Calculated properties

## cubic LaFeO₃, under 7.5 GPa pressure
PBEsol+U results
density of electronic states g(E) within roughly 0.2 eV on either side of the Fermi level: 0.110 states/eV per atom
near-EF spin polarization: -2.41 %

## CaAgGe [P-62m]
LAK results
remark: doubtful
density of electronic states g(E) within roughly 0.2 eV on either side of the Fermi level: 0.536 states/eV per atom

## LiCuSn₂ [P-3m1, trigonal]
LAK results
density of electronic states g(E) within roughly 0.2 eV on either side of the Fermi level: 0.320 states/eV per atom
mean magnitude of the group velocity on the Fermi surface: 9.751 10⁵ m/s

## SnCdSe₂ [P4/mmm, tetragonal], -1.2% uniaxial deformation along [001]
MS2 results
density of electronic states g(E) within roughly 0.2 eV on either side of the Fermi level: 0.184 states/eV per atom
elastic strain energy: 1.423 meV/atom
uniaxial stress (+ tensile, − compressive): -1.552 GPa